Calculated properties

Zr2InN (P63/mmc), -0.5% uniaxial strain along [0001]
functional: r²SCAN
DOS within ~0.2 eV of E_F: 0.406 states/eV per atom
strain energy: 0.201 meV/atom
uniaxial normal stress (compression negative): -0.864 GPa

Ru-Rh compound Ru5Rh3 (Im-3m, cubic)
functional: r²SCAN
DOS within ~0.2 eV of E_F: 1.350 states/eV per atom
spin polarisation of the electronic states near the Fermi level: -19.88 %
highest spin magnetic moment among all atomic sites: 1.478 μB

Si4C3Ge (Pm, monoclinic), strained +2.4% in shear between [100] and [010]
functional: GGA-PBEsol
DOS within ~0.2 eV of E_F: 0.134 states/eV per atom
strain energy: 2.210 meV/atom
shear stress τ: 2.356 GPa

Zr2TiPtS8 (zirconium titanium platinum sulfide) (P2/m, monoclinic), uniaxial strain ∥ [010]: +2.4%
functional: rev-vdW-DF2
volume: 20.9 Å3/atom

ordered Zr0.75Hf0.25Se0.5Te1.5 (P2/m, monoclinic), (010) biaxial strain, ε = +2.4%
functional: LDA
DOS within ~0.4 eV of E_F: 0.291 states/eV per atom

Pb2Cr3As2O2 (I-4m2, tetragonal)
functional: GGA-PBEsol
cell parameter a: 3.915 Å
c: 19.32 Å
density: 8.435 g/cm3
average nearest-neighbor distance: 2.336 Å
minimum distance from Pb to its nearest neighbors: 2.645 Å
longest Pb–X distance (X = first-shell neighbor): 2.724 Å

AlOBr (Pmmn, orthorhombic)
functional: PET-OMAD-S+D3(BJ) (machine-learned potential)
compression modulus: 61 GPa

Ti-Ni-In compound Ti2Ni2In (P4/mbm, tetragonal)
functional: r²SCAN
E_form: -0.44 eV atom⁻¹

Mn-Fe-Co-Ga compound MnFeCo4Ga2 (P4/mmm, tetragonal)
functional: r²SCAN
lowest zone-centre optic mode frequency (negative when imaginary): 125.2 cm⁻¹

CoSb2O6 (P-31m, trigonal)
functional: GGA-PBEsol
remark: without LO-TO splitting
highest-frequency Γ mode without LO–TO splitting: 618 cm⁻¹

U-Ru-Ga compound U2RuGa8 (P4/mmm, tetragonal)
functional: PBEsol+SOC
remark: not the ground state; doubtful
total magnetic moment per atom: 0.20 μB/atom

Cs2KMoBrCl5 (I4mm)
functional: LAK
remark: doubtful: it includes the strain energy of another functional's geometry
E_form: -1.99 eV atom⁻¹